With rev-vdW-DF2, we obtain for PH3 on Rh(211) a shortest bond from adsorbate P to surface Rh of 2.23 Å and a longest P-H bond length within the adsorbate of 1.43 Å.